Computed values

electron-impact fragmentation of GeH3(SiH3) gas into the cation GeH2(SiH3)⁺ and the atomic anion H⁻; ωB97M-V//ωB97X-D3(BJ) (remark: not checked against measurements); thermochemical threshold energy at 0 K 10.09 eV
gas-phase dissociative ionization e⁻ + Co(NH2)(chd) → Co(chd) + NH2⁺ + 2 e⁻, chd: 1,3-cyclohexadiene; ωB97M-V//ωB97X-D3(BJ) (remark: not checked against measurements; a ground state's spin is unsure); thermochemical threshold energy at 0 K 14.72 eV
dissociative electron attachment to gas-phase ZrCl4(PH3) yielding Cl⁻ and ZrCl3(PH3); ωB97M-V//ωB97X-D3(BJ) (remark: not checked against measurements); thermochemical threshold energy at 0 K 1.07 eV
gas-phase dissociative electron attachment e⁻ + Ir(OMe) → Ir⁻ + OCH3; PBE0-D3(BJ)//ωB97X-D3(BJ) (remark: not checked against measurements); thermochemical threshold energy at 0 K 1.26 eV
dissociative electron attachment to gas-phase Ru(O)H2 yielding Ru(O)H⁻ + H; B2GP-PLYP-D3(BJ)//ωB97X-D3(BJ) (remark: not checked against measurements; a ground state's spin is unsure; spin-contaminated); thermochemical threshold energy at 0 K 1.55 eV
dissociative electron attachment to gas-phase TiCl(OH) yielding Cl⁻ and Ti(OH); B2GP-PLYP-D3(BJ)//ωB97X-D3(BJ) (remark: not checked against measurements; a ground state's spin is unsure); thermochemical threshold energy at 0 K 1.76 eV
gas-phase dissociative electron attachment e⁻ + SiCl3(acac) → SiCl3⁻ + acac, acac: acetylacetonato; B2GP-PLYP-D3(BJ)//ωB97X-D3(BJ) (remark: not checked against measurements); thermochemical threshold energy at 0 K 1.37 eV
the gas-phase ion-pair formation e⁻ + ScCl3(NHMe2) → ScCl2(NHMe2)⁺ + Cl⁻ + e⁻; r²SCAN-D4//ωB97X-D3(BJ) (remark: not checked against measurements); thermochemical threshold energy at 0 K 7.74 eV